{"compound": "SrNi₂Ga₂", "space_group": "P4/nmm, #129", "system": "(1 0 0) surface plane, 4.2 Å film", "method": "PBEsol", "remark": "doubtful", "mean density of states in a window of roughly ±0.2 eV centred on EF [states/eV per atom]": 0.469}
{"compound": "CaCu₂Al", "space_group": "P6₃/mmc, #194", "system": "(101̄0) surface plane, 10.9 Å film", "method": "r²SCAN", "remark": "doubtful", "mean density of states in a window of roughly ±0.2 eV centred on EF [states/eV per atom]": 0.405}